| crystal | symmetry | case | method | remark | calculated VBM–CBM gap [eV] |
|---|---|---|---|---|---|
| trigonal ordered WS1.5Se0.5 | P3m1 | ε_[11-20] = +3%, uniaxial | GW (G₀W₀@LDA) | doubtful | 1.21 |
| Pb2SnTiO6 | I4/m | - | r2SCAN0 | - | 4.60 |